{"compound": "Al2Pd6Y3", "space_group": "#229", "method": "DFT-r2SCAN", "bulk modulus [GPa]": 106}
{"compound": "CMo", "space_group": "#71", "method": "DFT-PBEsol", "density [g/cm³]": 8.69, "energy above competing phases [meV/atom]": 203, "states at Fermi level [per eV per atom]": 0.39, "expt.": "CMo (γ, hexagonal, P-6m2): density 8.7 g/cm³"}
{"compound": "BaSr3Ti2O8", "space_group": "Amm2", "method": "DFT-HSE06", "energy of formation [eV per atom]": -3.13}
{"compound": "wurtzite AlSb", "method": "QSGW with the vertex", "band gap by QSGW with the vertex [eV]": 1.88, "least direct gap by QSGW with the vertex [eV]": 1.88, "expt.": "AlSb (F-43m): band gap 1.58 eV (indirect); AlSb (zincblende, F-43m): smallest direct gap 2.22 eV"}